DFT results

A hafnium–oxygen defect pair (HfAl–ON) in aluminum nitride (AlN) (charge +1, spin 1/2, about C1 symmetry, nucleus: Al with 4 N at 1.88 to 1.90 Å, 5.32 Å from the atom with the most spin) was studied in r²SCAN on HSE06 geometries, where its quadrupole coupling eQVzz/h of ²⁷Al equals 1.73 MHz and its net spin on the atom (in its Voronoi cell) equals 0.011 electrons.